rev-vdW-DF2 gives the cyclo[C(CC)CHCHC(CH)CHCH] surface species on ruthenium (0001) a net Bader charge of the adsorbate of -1.35 e, a ΔΦ (after minus before adsorption) at one adsorbate per 1.02 nm² of -0.87 eV and a highest harmonic wavenumber of the adsorbate of 3071 cm^-1.